Computed values

Formula, Symmetry, Case, Method, Remark, Result
wurtzite zinc oxide, P6₃mc, cerium-on-zinc substitution, HSE06, -, "distance from the Ce atom to its nearest neighbour, O (charge +2) 2.09 Å; displacement of the Ce atom from the lattice site (charge +2) 0.14 Å; distance from the Ce atom to its nearest neighbour, O (charge +1) 2.20 Å; displacement of the Ce atom from the lattice site (charge +1) 0.06 Å"
low quartz (silica), -, cerium-on-silicon substitution, r2SCAN, -, "distance from the Ce atom to its nearest neighbour, O (charge +2) 1.99 Å; displacement of the Ce atom from the lattice site (charge +2) 1.54 Å; distance from the Ce atom to its nearest neighbour, O (charge +1) 2.00 Å; displacement of the Ce atom from the lattice site (charge +1) 1.30 Å; distance from the Ce atom to its nearest neighbour, O (charge 0) 2.07 Å; displacement of the Ce atom from the lattice site (charge 0) 0.29 Å"
HfO2, Pca21, Ce on Hf's site, DD-RSH-CAM, this charge state isn't settled, "distance from the Ce atom to its nearest neighbour, O (charge +2) 2.09 Å; displacement of the Ce atom from the lattice site (charge +2) 0.16 Å; distance from the Ce atom to its nearest neighbour, O (charge 0) 2.10 Å; displacement of the Ce atom from the lattice site (charge 0) 0.10 Å; distance from the Ce atom to its nearest neighbour, O (charge -1) 2.19 Å; displacement of the Ce atom from the lattice site (charge -1) 0.13 Å"
anatase titanium dioxide, I4₁/amd, cerium-on-titanium substitution, DD-RSH-CAM, -, "distance from the Ce atom to its nearest neighbour, O (charge 0) 2.13 Å; displacement of the Ce atom from the lattice site (charge 0) 0.00 Å"
tetragonal zirconium dioxide, P4₂/nmc, cerium-on-zirconium substitution, HSE06, -, "distance from the Ce atom to its nearest neighbour, O (charge +2) 2.17 Å; displacement of the Ce atom from the lattice site (charge +2) 0.06 Å; distance from the Ce atom to its nearest neighbour, O (charge 0) 2.20 Å; displacement of the Ce atom from the lattice site (charge 0) 0.00 Å; distance from the Ce atom to its nearest neighbour, O (charge -1) 2.30 Å; displacement of the Ce atom from the lattice site (charge -1) 0.01 Å"
rutile GeO2, P42/mnm, Ce on Ge's site, r2SCAN, -, "distance from the Ce atom to its nearest neighbour, O (charge +1) 2.07 Å; displacement of the Ce atom from the lattice site (charge +1) 0.32 Å; distance from the Ce atom to its nearest neighbour, O (charge 0) 2.10 Å; displacement of the Ce atom from the lattice site (charge 0) 0.27 Å"